Simulation summary

compound, space group, system, theory, substitution energy [eV]
trigonal K3Ta2PbO9, "P-3m1, no. 164", "Rb dopant on a K site (site 1 of 2), site fraction 1/6", r2SCAN+SOC, 0.37